DFT results

Crystal & Case & Functional & Remark & NQCC C_Q for ¹⁷O [MHz] & Quadrupolar asymmetry \\
\hline
low-density a-InGaZnO4 (ρ = 5.24 g/cm³) & O atom (bonded to 2 In and 1 Zn at 1.91 to 2.05 Å), quenched structure 8, no defects & r2SCAN & such values missed their lab check; a learned potential made the glass & 5.74 & 0.54 \\